| formula | space group | case | theory | remark | substitutional energy [eV] |
|---|---|---|---|---|---|
| Mo2Ta2Se5Te3 | #156 | Bi_Te (site 1 of 3), 1 in 9 | mBEEF | doubtful: it includes the strain energy of another functional's geometry | 1.3 |
| HfGe | #225 | Si_Ge, 1 in 16 | DFT-PBEsol | - | 0.1 |
| W2SSe2Te | P3m1 | Br substituting for Se (site 2 of 2), 1 in 8 | DFT (LDA) | doubtful: it includes the strain energy of another functional's geometry | 1.3 |
| Sn2Pd6P | #157 | As_Sn, 1 in 12 | DFT (r2SCAN) | - | 0.7 |
| Ti3Pb2O8 | #2 | Ga_Pb, 1 in 4 | r2SCAN+rVV10 | - | 0.5 |
| Ba2Zn4AlSn3 | C222 | Cu substituting for Zn (site 2 of 3), 1 in 12 | SevenNet-0 (machine-learned potential) | - | 0.2 |
| V3B2 | #127 | Te_B, 1 in 12 | AM05 | doubtful: it includes the strain energy of another functional's geometry | 5.5 |
| Ga3In4P3As4 | #8 | Sn_In (next to 3 As and 1 P), 1 in 12 | vdW-DF3-opt2 | doubtful: it includes the strain energy of another functional's geometry | 0.4 |
| AlBiF6 | #148 | Sn_Bi, 1 in 4 | hybrid DFT (HSE06) | - | 1.0 |
| Pt2SnTiSe8 | #2 | Nb_Pt, 1 in 4 | hybrid DFT (HSE06) | doubtful: it includes the strain energy of another functional's geometry | -0.6 |
| 1T-TaS2 | P-3m1 | Se substituting for Ta, 1 in 9 | r2SCAN+rVV10 | - | 4.5 |
| Mg2SiO4 (magnesium orthosilicate) | #164 | Sb_Si, 1 in 6 | r2SCAN+rVV10 | - | 7.1 |
| NbBe3 | #166 | vanadium dopant on a Nb site (16-fold site), 1 in 12 | SevenNet-0 (machine-learned potential) | - | -0.2 |
| Ga5MoSc2 | #107 | Y_Sc, 1 in 8 | PET-MAD-S 1.6 (machine-learned potential) | - | 0.2 |
| Ge2Si3C3 | #6 | Al_C (site 1 of 3), 1 in 12 | PBEsol+D3(BJ) | doubtful: it includes the strain energy of another functional's geometry | 1.8 |
| Zn2CdMg2O5 | #119 | Sb_Cd, 1 in 5 | DFT-PBEsol | - | 1.3 |
| ordered Mg0.5Hg0.5Te | #122 | As_Te, 1 in 20 | hybrid DFT (HSE06) | - | 1.9 |
| BiCu | - | Sb_Bi (11-fold site) in a sheet, 1 in 16 | DFT (r2SCAN) | - | 0.0 |
| HfTi5N4O6 | Cm | V substituting for Ti (site 2 of 5), 1 in 15 | optPBE-vdW | doubtful: it includes the strain energy of another functional's geometry | 2.2 |
| GaTi2 | #139 | Sn_Ga, 1 in 9 | hybrid DFT (HSE06) | - | 0.5 |
| Zr3Ir2NiZn2Ga | Cm | Hf substituting for Zr (site 1 of 2), 1 in 9 | DFT (r2SCAN) | - | 0.0 |
| Ra2TeF2 | I4/mmm | Sb substituting for Te, 1 in 5 | DFT (LDA) | doubtful: the cell's symmetry or starting geometry may have kept it from a lower structure | 2.4 |
| ZnRu3Mn3P4 | #187 | As_P (9-fold site), 1 in 12 | DFT (r2SCAN) | - | 1.0 |
| rock-salt KBr | Fm-3m | Na substituting for K, 1 in 16 | DFT (r2SCAN) | - | 0.5 |